formula & system & method & remark & (+4/+2) charge-transition level measured from the valence-band top of bixbyite In2O3 [eV] \\
\hline
an O vacancy with added 2 H near the interface of amorphous Al2O3 on bixbyite In2O3(001) & 1.9 Å into the amorphous Al2O3 from interface 1 & r²SCAN & one site in one model; one charge is only metastable; the passivant doesn't stay bonded at the defect; includes a wider rearrangement of the stack; the same calculation in HSE06 missed its lab check & 2.05 \\